First-principles data

Calculations on the reaction O-TiBr3* + H2O → O-TiBr2(OH)* + HBr (co-reactant's ligand exchange; following O-H* + TiBr4 → O-TiBr3* + HBr; the grafted Ti is bonded to one O of the surface) on (101) face of α-cristobalite (SiO₂) bearing 4.9 single silanols (≡Si–OH) per square nanometre (1.63 nm² surface cell) with HSE06-D3(BJ)//r2SCAN+rVV10 with a ωB97M-V cluster correction (remark: r2SCAN+rVV10 missed its lab check on barriers) yield a reaction barrier with respect to the adsorbed initial state of 1.09 eV, a ΔE‡ relative to separated reactants of 0.05 eV, a backward activation energy from the adsorbed product complex of 0.42 eV and a largest energy rise from any state to any later state along the reaction coordinate, including product desorption of 1.09 eV.
With r2SCAN meta-GGA, we obtain for an In atom (bonded to 5 O at 2.08 to 2.19 Å) in non-crystalline In-Zn oxide of metal composition In:Zn = 2:1 (undefected host, quenched structure no. 5) (remark: such values missed their lab check, which had only other elements; a learned potential made the glass; the sign means little, as η is near 1) a QCC C_Q for In-115 of -154 MHz and an electric-field-gradient (EFG) asymmetry η of 0.92.
Calculations on polar orthorhombic (Pca21) HfO₂ with Nd on 6.25% of the cation sites and compensating vacancies on 1.56% of the O sites (uniform cation-plane-crossing switching path through Pbcm (oxygen crosses), (001) film, ε_biax = -2%, one quasirandom Hf₃₀Nd₂O₆₃ cell) with GGA-PBEsol (remark: not checked against measurements) yield an energy barrier for polarization reversal of 141.5 meV per formula unit, an energy of the switched state referenced to the as-built state, dopants staying on the same sites of 3.8 meV per formula unit and a half of the polarisation reversal 2P_s along the c-axis of 66.0 μC cm⁻².
With RPBE, we obtain for a single Al adatom at an A step (with a square microfacet) of Os(0001) (remark: the same calculation in r2SCAN+rVV10 missed its lab check on barriers) a terrace hopping barrier, upper terrace of 0.179 eV, a step-edge diffusion barrier (hopping along the step's foot) of 0.778 eV, a descent saddle-point energy for the hop mechanism, relative to the upper-edge adsorption site of 0.107 eV and an ES barrier for descent by hopping, E_saddle(step) − E_saddle(terrace) of 0.025 eV.
Calculations on the Si_In–C_P complex in zinc-blende InP (charge state 0, C_3v symmetry) with RPBE at r2SCAN's lattice (remark: further local modes may be missing) yield a Si-C bond distance at the defect in the 64-site cell with one k-point of 1.898 angstrom.
With r2SCAN ΔSCF on HSE06 geometries, we obtain for an O atom (bonded to 1 S at 1.53 Å and 1 Ga at 1.92 Å with an angle of 131°; bonded to the added S; 3.4 Å into the amorphous InGaZnO4 from the interface) at an O vacancy with added S (charge +6; 2.8 Å into the amorphous InGaZnO4 from the interface) in a stack of bilayer of a-SiO₂ on top of a-InGaZnO₄ (remark: atoms' shifts narrowly missed their lab check; one small model of the interface; includes a wider rearrangement of the stack; an unsure alignment; atoms move off their sites; the passivant doesn't stay bonded at the defect) an O 1s BE shift vs. the same atom without the defect of 2.41 eV.
Calculations on the Liᵢ–Be_Ga complex in β-Ga₂O₃ (charge 0, at a 4-fold site of Ga, Cs symmetry, local vibrational mode: the highest of 2) with r2SCAN meta-GGA yield a kinetic energy distribution (KED) fraction for the Be atom in the defect of 0.71, a mode kinetic energy fraction on O at 1.55 Å from the defect Be atom (higher value of 2 such neighbors) of 0.13 and a proportion of the vibrational mode's kinetic energy carried by an O neighbour 1.55 Å away from the Be of the defect (lesser share of 2 such neighbours) of 0.13.
Calculations on a surface O atom (bonded to O and 3 La; 1.4 Å below the adsorbate-free surface's top heavy atom) beside reacted ClF3 (split into ClF (on La) and 2 × F (on La)) on adsorbate-free hexagonal La₂O₃(0001) (adsorbed at an areal density of 0.83/nm²) with HSE06 ΔSCF on r2SCAN+rVV10 geometries (remark: its lab check passed, but had no case like this; other products may be lower; a little less sure, as it converged slowly) yield an O 1s BE (vs. E_vac of the adsorbate-free surface, one-point calibration to experiment) of 536.25 eV.
Calculations on a Ru atom (bonded to 7 C, and to 3 Ge of the surface) of intact adsorbed Ru(EtCp)2 on clean Ge(100)-p(2×2) with buckled dimers (adsorbed at an areal density of 0.78/nm²) with r2SCAN ΔSCF on r2SCAN+rVV10 geometries (remark: its lab check passed, but had no case like this; partly dissociated, with a bond stretched by over 18%; its calibration, in a metal, may not carry over; less sure for a transition metal in a compound) yield a Ru 3d5/2 BE (vs. E_vac of the adsorbate-free surface, one-point calibration to experiment) of 285.25 eV.
Calculations on an O vacancy near the interface of Al2O3 on In-terminated InP(001) (5.8 Å into the amorphous Al2O3 from interface 2, the lower cation-terminated (001) face of InP against Al2O3, at a site bonded to 3 Al) with TASK (remark: one site in one model; shallow levels aren't counted; a nearby site is lower; a lower state of another sort isn't counted; a lower structure may be missing) yield a stable defect charge at EF − EV = 0, with EV that of InP of 2 e and a stable charge state at the CBM of InP of 0.00 e.
With r2SCAN meta-GGA, we obtain for Cl segregated at the Σ5 (310)[001] symmetric tilt grain boundary in bcc W (most favorable interstitial site, 1 solute per 0.79 nm² of boundary) (remark: this method missed its lab check) a solute segregation energy, referenced to a substitutional site in bulk W (negative values favour segregation) of -1.92 eV.
Calculations on a Ga atom (bonded to 5 O at 1.88 to 2.00 Å) (the lower in coupling of 2 such) in amorphous In-Ga oxide (In:Ga = 1:5) (defect-free, quenched sample 4) with HSE06 on r2SCAN geometries (remark: such values missed their lab check; a learned potential made the glass) yield a ⁷¹Ga quadrupole coupling constant (C_Q) of -24.7 MHz.
Calculations on a short-circuited Pt(111)/wurtzite AlN(0001)/Pt(111) capacitor (8 cation planes thick, fcc Pt strained to fit the film, abrupt single-domain model, with 2/3 N added for each outermost cation at its top interface, polarized toward the top interface) with r2SCAN+rVV10 (remark: not checked against measurements; an electrode reconstructed) yield an out-of-plane internal field E_int in the film (positive if parallel to the polarization) of -1.3 MV/cm.
With PBEsol on r2SCAN geometries, we obtain for an extra Ti atom in amorphous W39Si23N38 (relaxed from the largest voids, mean over sites) (remark: the same calculation in r2SCAN missed its lab check; a learned potential made the glass; the glass settled further at some sites; single hops understate the barrier to diffusion) a lowest single-hop migration barrier of 1.85 eV.
Calculations on gaseous MnCl(CO)4 (name: tetracarbonylchloromanganese) with r2SCAN-D4//ωB97X-D3(BJ) (remark: not checked against measurements; this method's vertical and adiabatic electronic energies are in an impossible order, so at least one is poor) yield an adiabatic ionization potential of 9.10 eV.
Calculations on the reaction Ni(cyclo[C(CHCH3)CHCHCHCH])(EtCp)* → Ni(EtCp)* + cyclo[C(CHCH3)CHCHCHCH]* on Ni/Si-terminated NiSi(010) (axes b < a < c) with optB88-vdW//rev-vdW-DF2 (remark: the same calculation in rev-vdW-DF2 missed its lab check; an adsorbate's ring lies on the surface, and has nearly left its metal; the surface itself rearranges) yield a forward barrier Ea,fwd, referenced to the adsorbed reactant of 0.38 eV.
Calculations on an O atom (bonded to H and C, and to Hf of the surface; donating an H bond to O) of intact adsorbed iPrOH on fluorinated (001) surface of monoclinic HfO₂ with a bridging F coverage of 7.6 nm⁻² (adsorbed at an areal density of 0.95/nm²) with HSE06 ΔSCF on r2SCAN+rVV10 geometries (remark: its lab check passed, but had no case like this; one of several forms of this termination; the surface is metastable, as it has a lower form) yield an O 1s BE (vs. E_vac of the adsorbate-free surface, one-point calibration to experiment) of 538.91 eV and an O 1s BE shift from the substrate signal of 2.43 eV.
Calculations on (111) cleavage with Ta replacing Rh atoms at the fracture plane in Rh (#225) (tantalum sheet concentration 4.0/nm², equivalent to 1 in every 4 primitive planar cells, neutral supercell, to be split at an interlayer distance of 2.19 Å, Ta in the still intact crystal) with r2SCAN meta-GGA (remark: r2SCAN probably overstates the clean faces' magnetism) yield a Bader charge on Ta of 1.59 e, a shortest tantalum-rhodium distance of 2.687 angstrom and an out-of-plane expansion at the sheet of 0.09 angstrom.
With r2SCAN+rVV10, we obtain for the etch step SF6(g) → F (on 2 Ta) + 4 F (each on 3 Ta) + SF (on 4 Ta) (SF6 breaking its S-F bond) on clean Ta(110) (surface unit cell of 1.23 nm²) (remark: not checked against measurements) an energy barrier from the adsorbed state of 0.09 eV, an energy of the transition state relative to the isolated reactants of -0.14 eV, an activation energy of the reverse reaction of 16.39 eV and an overall activation energy, taken as the largest climb from any state to a later one of 0.09 eV.
Calculations on an O atom (neighbours Ga at 1.93 Å (which has 4 O), In at 2.04 Å (4 O), In at 2.20 Å (5 O), In at 2.50 Å (5 O); 2.03 Å from the defect) at an O vacancy (charge +2; the missing O was bonded to 1 In, 1 Ga and 1 Zn; nearest metals Ga at 2.1 Å, Zn at 2.1 Å, In at 2.2 Å, Ga at 3.1 Å and Ga at 3.3 Å) in amorphous In-Ga-Zn-O (In:Ga:Zn = 3:2:1) with LAK with a full core hole on r2SCAN geometries (remark: such values missed their lab check; a learned potential made the glass) yield a chemical shift of the O K absorption edge onset vs. the same atom with the defect absent of 0.55 eV and an O K-edge absorption centroid shift relative to the same atom without the defect of 0.35 eV.
Calculations on the Hᵢ–Si_Hf complex in ordered Hf₀.₅Zr₀.₅O₂ (#7) (polar orthorhombic phase, Hf and Zr in alternate (001) planes, charge 0, spin 1/2, about C1 symmetry, nucleus: O with 1 H at 1.00 Å, 2 Zr at 2.17 to 2.29 Å and 1 Hf at 2.22 Å, 2.81 Å from the atom with the most spin) with HSE06 hybrid DFT (remark: this charge is never the stable one) yield a p-orbital spin population in the atom's PAW sphere of 0.072 electrons.
With r2SCAN+rVV10, we obtain for the reaction Bi(CH3)3(g) → Bi(CH3)2* + CH3* (dissociative adsorption; Bi(CH3)2 goes to the P atom and CH3 to the Ga atom) at two bonded surface atoms (bare Ga and bare P) on bare GaP (110) surface (1.25 nm² surface cell) a TS bond length of the new Bi-P bond of 3.14 angstrom, a TS bond length of the new C-Ga bond of 2.08 angstrom and a TS bond length of the scissile Bi-C bond of 2.85 angstrom.
With HSE06 hybrid DFT, we obtain for the B_C–Al_C complex in diamond (C) (charge +1, spin 1/2, about Cs symmetry, nucleus: C with 4 C at 1.50 to 1.55 Å, 1.5 Å from the atom with the most spin) (remark: probably depends on the cell's size) an A(¹³C) principal value (smallest in magnitude) of -3.70 MHz, a middle principal component of the carbon-13 HFC tensor (ordered by magnitude) of -10.8 MHz, a largest-magnitude principal value of the ¹³C hyperfine tensor of -11.7 MHz and a core spin-polarisation contribution to the ¹³C Fermi contact term of -1.55 MHz.
With ωB97M-V//ωB97X-D3(BJ), we obtain for the gas-phase ligand exchange TiBr4 + In(CH3)3 → Ti(CH3)Br3 + In(CH3)2Br (remark: not checked against measurements; part of the path wasn't followed, so the barrier may be higher) an enthalpy barrier at 298 K for the singlet channel relative to the free reactants of 4.1 kJ/mol.
With DD-r2SCAN, we obtain for the Si_Al–Ge_Al complex in sapphire (Al₂O₃) (ground-state configuration in each charge state) (remark: the pair may not be bound; its two charges lie on unlike sites or axes; not checked against measurements) a (2+/0) CTL above the VBM of 6.56 eV, a shift per unit pressure of the (+2/0) defect level measured from the valence band edge, ET − EV of 27 meV/GPa and a shift per unit pressure of the (+2/0) trap depth measured from the conduction band edge, EC − ET of 23 meV/GPa.
Calculations on the reaction CH3OH* → CH2OH* + H* on Mo(321) precovered with 1.2 C6H6 per nm² (1.67 nm² cell) with optB88-vdW//rev-vdW-DF2 (remark: the same calculation in rev-vdW-DF2 missed its lab check on clean surfaces' barriers) yield a forward barrier Ea,fwd, referenced to the adsorbed reactant of 0.74 eV and a reverse barrier height, Eb,rev, from products at infinite separation on the surface of 1.30 eV.
Calculations on the point defect Pd_Ge in hexagonal GeO₂ with HSE06 hybrid DFT (remark: a further charge may be stable) yield a most positive thermodynamically stable charge state of 3 e and a lowest stable net charge of -2 e.
Calculations on H⁺ release from aqueous [Hg(CH₃N₅)(OH)(H₂O)₂]⁺ to form dissolved [Hg(CH₂N₅)(OH)(H₂O)₂] (ligand, in any protonation state: 5-aminotetrazolate) with PBE0-D3(BJ)/SMD//B3LYP-D4 with 12 explicit outer waters (remark: the same calculation in ωB97M-V/SMD missed its lab check; the method's mean absolute error on like measurements is 2.2 log units) yield a dissociation constant (pKa, 25 °C) of 2.6.
With RPBE, we obtain for a near-interface Si dangling bond with three O back-bonds at SiO₂/Si-strained Si₀.₇₅Ge₀.₂₅(001) (3.6 Å into the amorphous SiO2 from interface 2, total charge 0, reaction: Si• + HCl → Si-Cl + H) (remark: one path at one site in one model; an end point may not be fully relaxed; not checked against measurements) a reaction energy ΔEr with non-interacting reactants and non-interacting products of -0.04 eV.
With ωB97M-V/SMD//B3LYP-D4 with no outer waters, we obtain for Y(C₁₀H₁₂N₂O₈)(H₂O)₂⁻ (aq) (dodecahedral, singlet, ligand bound by 2 amine N and 4 carboxyl O; ligand, in any protonation state: ethylenediaminetetraacetate) a HOMO energy of -9.671 eV, an energy of the lowest unoccupied molecular orbital (which may be diffuse) of 0.678 eV, a solvation free energy (continuum model) of -373.9 kJ/mol and a molecular dipole moment referenced to the center of mass of 0.55 D.
Calculations on InAu₂Lu₂ (#127) ((001) single crystal, transport along [100], fully diffuse surface scattering (p = 0)) with RPBE + a Boltzmann size-effect model (remark: not checked against measurements; its bulk resistivity comes from a calculation that missed its lab check; the phonons aren't converged; the lattice has imaginary phonons at 295 K in one or more functionals) yield a square-wire resistivity at 295 K and 5 nm linewidth of 89.4 micro-ohm cm, a square-wire resistivity at 295 K and 10 nm linewidth of 71.9 micro-ohm cm and a square-wire resistivity at 295 K and 20 nm linewidth of 63.2 micro-ohm cm.
With r2SCAN+rVV10, we obtain for initially bare Ru(10-10), after adsorbing 2.2 Br per nm² (0.92 nm² cell) (remark: its electronic state is in doubt; r2SCAN+rVV10's magnetism here may be an artefact) an avg. Bader partial charge prior to modification, surface Ru binding 1 added Br of -0.04 e, a q_Ru from Bader analysis, averaged over surface Ru with 1 bonded added Br, after modification of 0.08 e, a mean d(Ru–Ru) of intact back bonds, pre-modification, surface Ru receiving 1 added Br of 2.627 angstrom and an average length of the unbroken Ru–Ru back bonds after surface modification, for surface Ru atoms with 1 added Br attached of 2.643 angstrom.